The band of the scissor of SiH2 bonded to C and Ge (one mode per cell) at the reacting site after the step SiH3CH3(g) → SiH2CH3* + H* (at neighbouring atoms of two dimers in one row (bare Ge and bare Ge)) on clean Si(001)-2×1 (2.4 nm² cell) was studied in DFT (PBEsol) (remark: not checked against measurements; the product may have lower forms; rough, from few k-points), where its sum of the two in-plane components of the infrared intensity per cell equals 55 km/mol.
Within DFT (PBEsol), the band of the N-H stretch of hydrogen-bonded NH2 bonded to two Si (the lower in wavenumber of 2 such; one mode per cell) at the reacting site after the step N-H* + MoF6 → N-MoF5* + HF on β-Si3N4(0001) with NH2 and NH coverages of 6.0 and 6.0 nm⁻² (1.5 nm² cell) (remark: not checked against measurements; the product may have lower forms; rough, from few k-points) is found to have a sum of the two in-plane components of the infrared intensity per cell of 1800 km/mol.
The band of the wag of NH2 bonded to Hf and Si (the lower in wavenumber of 2 such; one mode per cell) at the reacting site after the step N-H* + HfCl4 → N-HfCl3* + HCl on α-cristobalite SiO2(101) with a surface NH2 density of 4.9 nm⁻² (1.6 nm² cell) was studied in HSE06-D3(BJ) (remark: not checked against measurements; one of several forms of this termination; the product may have lower forms), where its integrated IR absorption intensity per cell, polarised along the surface normal equals 9.5 km/mol.
The band of the bend of CH bonded to two C and Hf (the 7th highest in wavenumber of 8 such; one mode per cell) at the reacting site after the step O-H* + Hf(MeCp)2Me(OMe) → O-Hf(MeCp)2(OMe)* + CH4 on hydroxylated α-Al2O3(0001), with 15.3 bridging OH per nm² (1.4 nm² cell) was studied in DFT (PBEsol) (remark: not checked against measurements; the product may have lower forms; rough, from few k-points), where its sum of the two in-plane components of the infrared intensity per cell equals 87 km/mol.